DFT results

Within rev-vdW-DF2//r2SCAN+rVV10, the etch step (*Ge)(*Si)(*SiI)GeI → (*Ge)(*Si)GeI2 + *Si (I moving from its neighbour; once the site has reacted with 1 I2) on bare Si0.5Ge0.5(100), with buckled dimers (p(2×2)) (1.22 nm² cell) (remark: r2SCAN+rVV10 missed its lab check on barriers; a higher saddle may lie on the way; one random arrangement of the alloy; other bonds change too; the product isn't quite the equation's; the saddle covers only a later part of the step; the saddle covers only part of the step) is found to have a reverse barrier of 0.04 eV.

Within HSE06-D3(BJ)//r2SCAN+rVV10 with a ωB97M-V cluster correction, the reaction Si-O-H* + SiH3(NiPr2) → Si-O-SiH3* + HNiPr2 (next cycle's ligand exchange; following O-H* + SiCl4 → O-SiCl3* + HCl and then O-SiCl3* + H2O → O-SiCl2(OH)* + HCl and then O-SiCl2(OH)* + H2O → O-SiCl(OH)2* + HCl and then O-SiCl(OH)2* + H2O → O-Si(OH)3* + HCl; the grafted Si is bonded to one O of the surface) on α-cristobalite SiO2(101) with 4.9 single silanols per nm² (1.63 nm² cell) (remark: r2SCAN+rVV10 missed its lab check on barriers; a higher saddle may lie on the way; a lower path may exist; the by-product is still bonded; the saddle covers only part of the step) is found to have a reverse barrier (from the adsorbed products) of 0.22 eV.

Within HSE06-D3(BJ)//r2SCAN+rVV10, the etch step Br(g) → Br (on its neighbour Si), with the surface's Si-Si parted (the first reaction of Br• near the Si-Si dimer bond of (*Si)2(*SiF)SiF) on mono-F-terminated Si(100)-(2×1) (one F bonded to each dimer atom) (surface area of 1.18 nm² per cell) (remark: this method missed its lab check on barriers; a barrierless path may exist; a lower path may exist; another bond may react more easily; its electronic state is in doubt; other bonds change too; semilocal DFT tends to lower or remove radicals' barriers; the etchant has already bound at the start; the path was followed in a higher electronic state; the saddle covers only part of the step; the saddle may be that of another motion) is found to have a reverse barrier of 0.54 eV.

a regular Si-O bond near the interface of HfO2/nitrided SiO2 on Si(001) (1.4 Å into the amorphous SiO2 from interface 2, the first interface of SiO2 with HfO2, total charge 0, reaction: Si-O + H2 → Si-H + H-O) was studied in RPBE (remark: one path at one site in one model; an end point may not be fully relaxed; not checked against measurements), where its reverse barrier equals 0.58 eV.